Calculations on the (110) surface of BiAlTe3 [P21/m] (11.1 Å film) with PBEsol yield a conduction band minimum below the vacuum level of 4.28 eV.

Calculations on a sheet of In3Ga3SSe5 [Cm] (2 layers) with LDA yield a conduction band minimum below the vacuum level of 4.62 eV.

With BEEF-vdW, we obtain for a thin (0001)-oriented layer of Mg3Bi2 (about 14 Å thick, with As for the outermost Bi) a conduction band minimum below the vacuum level of 5.13 eV.

With r²SCAN, we obtain for the (100) surface of orthorhombic Ba2MgBi2 [Cmc21, no. 36] (7.5 Å film) a conduction band minimum below the vacuum level of 3.15 eV.

With r²SCAN, we obtain for the (110) surface of orthorhombic ordered HgSe0.5Te0.5 [Pmn21, no. 31] (12.0 Å film) a conduction band minimum below the vacuum level of 4.22 eV.

With HSEsol+SOC, we obtain for the (100) surface of orthorhombic ordered Ga0.5Al0.5Sb [Pmn21, no. 31] (4.3 Å film) a conduction band minimum below the vacuum level of 3.67 eV.

Calculations on the (11-20) surface of Cd4ZnS4Se [R3m] (6.1 Å film) with r²SCAN yield a conduction band minimum below the vacuum level of 3.90 eV.

With HSE06, we obtain for the (010) surface of monoclinic ordered Cd0.25Zn0.75S0.5Se0.5 [Cm, no. 8] (5.9 Å film) a conduction band minimum below the vacuum level of 3.47 eV.

With r2SCAN+D3(BJ), we obtain for the (110) surface of monoclinic LiBaGaP2 [C2/m, no. 12] (7.6 Å film) a conduction band minimum below the vacuum level of 2.72 eV.

Calculations on the (001) surface of pyrite-type SiN2 (6.7 Å film) with HSE06 yield a conduction band minimum below the vacuum level of 1.95 eV.

Calculations on the (10-10) surface of trigonal MgAgCl3 [P-31m, no. 162] (11.4 Å film) with LDA yield a conduction band minimum below the vacuum level of 4.36 eV.

Calculations on the (100) surface of tetragonal HfGeO4 [P4/nbm, no. 125] (10.2 Å film) with TASK yield a conduction band minimum below the vacuum level of 2.48 eV.

With r²SCAN, we obtain for the (100) surface of orthorhombic NiSeO3 [Pnma, no. 62] (11.7 Å film) (remark: not the ground state) a conduction band minimum below the vacuum level of 5.35 eV.

Calculations on the (010) surface of monoclinic MgCdZnTe3 [Cm, no. 8] (8.9 Å film) with mBEEF yield a conduction band minimum below the vacuum level of 3.52 eV.

With r²SCAN, we obtain for the (010) surface of Pb5HgTe6 [C2/m] (6.8 Å film) a conduction band minimum below the vacuum level of 4.33 eV.

With PBEsol, we obtain for the (010) surface of orthorhombic InGa2P2Sb [Imm2, no. 44] (8.2 Å film) a conduction band minimum below the vacuum level of 4.15 eV.

With HSE06, we obtain for a sheet of Cu2CrSe4 [I-42m] (2 layers) a conduction band minimum below the vacuum level of 4.48 eV.

Calculations on a free-standing 2D crystal of monoclinic CaOCl [C2/m, no. 12] (1 layer) with rVV10 yield a conduction band minimum below the vacuum level of 4.87 eV.

With HLE16, we obtain for the (010) surface of orthorhombic CuBSe2 [Pna21, no. 33] (11.0 Å film) a conduction band minimum below the vacuum level of 4.45 eV.

Calculations on the (010) surface of Mn2GeO4 [Pbam] (4.6 Å film) with r²SCAN (remark: not the ground state) yield a conduction band minimum below the vacuum level of 3.52 eV.

Calculations on the (010) surface of monoclinic TaO2 [P21/c, no. 14] (9.6 Å film) with vdW-DF2 yield a conduction band minimum below the vacuum level of 4.55 eV.

Calculations on the (010) surface of monoclinic ordered In0.8Al0.2P0.4Sb0.6 [Cm, no. 8] (6.5 Å film) with PBEsol yield a conduction band minimum below the vacuum level of 4.63 eV.

Calculations on the (100) surface of tetragonal ordered AlP0.25As0.5Sb0.25 [I-42m, no. 121] (11.5 Å film) with PBEsol+D3(BJ) yield a conduction band minimum below the vacuum level of 4.72 eV.

With EV93, we obtain for a sheet of TiCl2 [C2/m] (2 layers) a conduction band minimum below the vacuum level of 3.93 eV.

Calculations on the (11-20) surface of rhombohedral BiGaO3 [R-3, no. 148] (7.8 Å film) with r2SCAN+D3(BJ)-ATM yield a conduction band minimum below the vacuum level of 3.14 eV.

Calculations on the (101) surface of tetragonal BaGd2PdO5 [P4/mbm, no. 127] (4.4 Å film) with HSE06 yield a conduction band minimum below the vacuum level of 2.30 eV.

Calculations on the (100) surface of tetragonal AlBAs2 [P-4m2, no. 115] (16.4 Å film) with TASK yield a conduction band minimum below the vacuum level of 4.08 eV.

Calculations on the (010) surface of GdO2 [C2/m] (3.9 Å film) with r²SCAN yield a conduction band minimum below the vacuum level of 1.27 eV.

With PBEsol, we obtain for the (110) surface of tetragonal SrPdTe [I41md, no. 109] (18.8 Å film) a conduction band minimum below the vacuum level of 3.38 eV.

With HSE06, we obtain for the (110) surface of tetragonal CaSiN2 [I-42d, no. 122] (7.4 Å film) a conduction band minimum below the vacuum level of 1.37 eV.

Calculations on the (010) surface of monoclinic MgCdHgTe3 [Cm, no. 8] (4.6 Å film) with LDA yield a conduction band minimum below the vacuum level of 3.57 eV.

Calculations on the (100) surface of BeHgS2 [Pmn21] (7.4 Å film) with r²SCAN yield a conduction band minimum below the vacuum level of 4.06 eV.